DFT results

Calculations on Pd2HfIn(110) [Fm-3m] (Pd2HfIn termination above Pd2HfIn) with r²SCAN yield an outward relaxation of surface Pd atoms relative to the slab center of -0.12 Å, an outward relaxation of surface Hf atoms relative to the slab center of -0.07 Å and an outward relaxation of surface In atoms relative to the slab center of 0.14 Å. Calculations on As2S3O12(10-2) [P2_1/c] (O termination above a half-occupied layer of O and O) with r2SCAN+rVV10 yield an outward relaxation of surface O atoms relative to the slab center of -0.28 Å. With r²SCAN, we obtain for the (010) surface of LuNbO4 [P2/c] (ending in 2 O over Lu) an outward relaxation of surface O atoms relative to the slab center of -0.01 Å. With r²SCAN, we obtain for V6GaSi(111) [Pm-3] (a half-occupied layer of Si termination above 3 V) an outward relaxation of surface Si atoms relative to the slab center of -0.27 Å. With r2SCAN+U, we obtain for the (001) surface of Mn3(BO3)2 [Pnnm] (ending in Mn over 2 O) an outward relaxation of surface Mn atoms relative to the slab center of -0.27 Å. Calculations on the (100) surface of NaZn(SO4)F [C2/c] (ending in O over O and NaZnSF) with r²SCAN yield an outward relaxation of surface O atoms relative to the slab center of 0.02 Å. With r²SCAN, we obtain for the (10-1) face of simmonsite (Na2LiAlF6) (F termination above F) an outward relaxation of surface F atoms relative to the slab center of -0.16 Å. With r²SCAN, we obtain for cubic Laves phase YPt2(100) (a half-occupied layer of Y termination above 2 Pt) an outward relaxation of surface Y atoms relative to the slab center of -0.24 Å. With r2SCAN+rVV10, we obtain for the (100) surface of ZnIn2Te4 [I-4] (ending in Te over Te and ZnIn2) an outward relaxation of surface Te atoms relative to the slab center of 0.10 Å. With r²SCAN, we obtain for the (001) surface of CeRu2Si2 [I4/mmm] (ending in half a plane of Ce over Si) an outward relaxation of surface Ce atoms relative to the slab center of -0.33 Å. With r²SCAN, we obtain for ordered Sr0.75Ca0.25O(201) [Cmmm] (Sr3CaO4 termination above Sr3CaO4) an outward relaxation of surface Ca atoms relative to the slab center of -0.17 Å and an outward relaxation of surface Sr atoms relative to the slab center of 0.01 Å. With r2SCAN+rVV10, we obtain for the (112) surface of Ba4P2O [I4/mmm] (ending in half a plane of O over P) an outward relaxation of surface O atoms relative to the slab center of -0.47 Å.